Computed values

[GAM] Ta5V2C7 [R-3m] (remark: doubtful: it includes the strain energy of another functional's geometry): formation enthalpy = 0.01 eV/atom
[DFT (PBEsol)] CaGeSeO6 [P312]: formation enthalpy = -1.69 eV/atom
[r2SCAN meta-GGA] MgTiNi2Bi2 [I-42d]: formation enthalpy = -0.33 eV/atom
[optPBE-vdW] Ba2Cu4Zn5 [C2/m] (remark: doubtful: it includes the strain energy of another functional's geometry): formation enthalpy = -0.13 eV/atom
[SOGGA] In2Sb2Ga2Te9 [C2/m] (remark: doubtful: it includes the strain energy of another functional's geometry): formation enthalpy = -0.16 eV/atom
[rSCAN] ordered ZrW0.5Mo1.5 [R-3m] (remark: doubtful: it includes the strain energy of another functional's geometry): formation enthalpy = -0.14 eV/atom
[OFR2] TiCuGa [P-62m] (remark: doubtful: it includes the strain energy of another functional's geometry): formation enthalpy = -0.31 eV/atom
[PET-OMat-S (machine-learned potential)] LaPdBi2 [P4/nmm]: formation enthalpy = -0.71 eV/atom
[DFT (PBEsol)] Co21Ni2Pt [Immm]: formation enthalpy = 0.01 eV/atom
[SevenNet-l3i5 (machine-learned potential)] TaSe2 [R-3m] (remark: doubtful: it includes the strain energy of another functional's geometry): formation enthalpy = -0.78 eV/atom
[r2SCAN meta-GGA] ZrTiGe [Ima2]: formation enthalpy = -0.68 eV/atom
[SCAN] CuAlSeTe [I212121] (remark: doubtful: it includes the strain energy of another functional's geometry): formation enthalpy = -0.53 eV/atom